Crystal & System & Functional & Remark & Result \\
\hline
atomic H adsorbed on Si(100)-(2×1), with one Br on each dimer atom & coverage 0.85 per nm² & RPBE-D3//r²SCAN+rVV10 & not checked against measurements; a bond of the surface opens & adsorption energy, defined as E(adsorbate/surface) − E(surface) − E(free adsorbate) -1.20 eV; E$_{ads}$ (vs. ½ H$_{2}$) 1.08 eV \\
AlAs & interstitial lithium diffusion, path: the lowest for long-range travel, charge +1 & PBEsol & not checked against measurements & lowest eigenvalue of the saddle-point elastic dipole tensor relative to the orientation-averaged ground state (positive for lattice expansion) -0.6 eV; middle eigenvalue of ΔP = P$_{saddle}$ − ⟨P$_{ground}$ state⟩, with ⟨ ⟩ the average over orientations (positive for lattice expansion) 1.8 eV; maximum eigenvalue of the elastic dipole difference P$_{saddle}$ − ⟨P$_{gs}$⟩, with ⟨ ⟩ the average over orientations (positive = expansive) 1.8 eV \\
amorphous In-Ga-Zn oxide (In:Ga:Zn = 2:1:2) & O atom (bonded to 2 In and 2 Zn; 3.70 Å from the defect) at an O vacancy (charge 0; the missing O was bonded to 1 In and 2 Ga; nearest metals Ga at 1.6 Å, Ga at 1.6 Å, In at 2.7 Å, Ga at 3.2 Å and Zn at 3.3 Å) & HSE06 on r²SCAN geometries & such values missed their lab check; a learned potential made the glass & ¹⁷O quadrupole coupling constant (C_Q) -3.39 MHz \\
O_i in a-In-Ga-Zn-O (In:Ga:Zn = 5:1:3) & at a site where it rests at charge 0 as a peroxide ion, with O bonded to Zn at 2.02 Å, Zn at 2.03 Å, In at 2.40 Å, and O bonded to In at 2.13 Å, In at 2.14 Å, Fermi level at the conduction band minimum, against ½O2 & HISS & a learned potential made the glass; not checked against measurements, and a related check on crystals missed; one site in one model & formation energy at charge 0 0.76 eV \\
In-Ga-Zn oxide (amorphous, 1:3:6 metal atomic ratio) & O atom (bonded to 1 Ga and 2 Zn; 3.07 Å from the defect) at an O vacancy holding two H (charge +2; as one H on metal and a hydroxyl; the missing O was bonded to 1 Ga and 3 Zn; nearest metals Ga at 1.8 Å, Zn at 2.1 Å, Zn at 2.3 Å, Zn at 2.8 Å and Zn at 3.3 Å) & r2SCAN & such values missed their lab check; a learned potential made the glass; the structure isn't a minimum in HSE06 & ¹⁷O quadrupole coupling constant (C_Q) 4.16 MHz; EFG tensor asymmetry 0.04 \\
gas-phase reaction ZnMe(NiPr2) → ZnMe + NiPr2 & - & ωB97M-V//PBE0-D3(BJ) & not checked against measurements; unsure, as CCSD(T) disagrees & BDE_298 301.0 kJ/mol; reaction free energy at 298 K and 1 bar 252 kJ/mol; reaction free energy at 500 K and 1 bar 216 kJ/mol; reaction free energy at 700 K and 1 bar 180 kJ/mol \\
fluorite CaF$_{2}$ & lithium substituting for calcium & HSE06 & a further charge may be stable; not checked against measurements & minimum stable charge q$_{min}$ -1 e \\
bare α-Al2O3(0001) & Si atom (in C4H12NSi; bonded to 2 C and N, and to O of the surface) of the adsorbed product of the step SiMe2(NMe2)2 → SiMe2(NMe2)* + NMe2*, coverage 0.73 per nm² & r²SCAN+rVV10 & the product may have lower forms & shortest Si–C bond length 1.84 Å; maximum bond distance r$_{max}$(Si–C) 1.86 Å; length of the Si–N bond 1.87 Å; d(Si–O_surf) 1.70 Å; z − z(top heavy atom of the adsorbate-free surface) 1.8 Å \\